Simulation summary

Within GGA-PBEsol, a (110)-oriented HfNH surface in F-43m, #216 (7.0 Å film) is found to have a calculated smallest direct gap of 1.829 eV. a (010)-oriented BaSr<sub>2</sub>FeO<sub>5</sub> surface in Immm, #71 (8.8 Å film) was studied in GGA-PBEsol, where its net magnetic moment equals 0.39 μB per atom. Within r2SCAN+SOC, the (110) surface of Au3Cu2Ge in P4/mmm (4.4 Å film) is found to have a work function of 4.74 eV. The (100) surface of Ga5As4Sb in I-4m2 (4.1 Å film) was studied in HISS, where its calculated smallest direct gap equals 1.909 eV. Within mBEEF, the P<sub>Sb</sub> defect in AgSbS<sub>2</sub> in Pnma, #62 (1 in 8) (remark: doubtful: it includes the strain energy of another functional's geometry) is found to have a substitution energy of 0.45 eV. Within mTASK, the neutral Ti<sub>In</sub> defect in Hf<sub>2</sub>TiInC in P4/mmm, #123 (30-atom cell) is found to have a density of states within about 0.4 eV of the Fermi level of 0.566 states/eV per atom. Within r²SCAN, Ba<sub>3</sub>SnN in P6<sub>3</sub>/mmc, #194 is found to have a density of states within about 0.4 eV of the Fermi level of 0.819 states/eV per atom. Within r2SCAN+D3(BJ)-ATM, the Sc<sub>Ca</sub> defect in CaF<sub>2</sub> in Pnma, #62 (1 in 8) is found to have a substitution energy of 2.33 eV.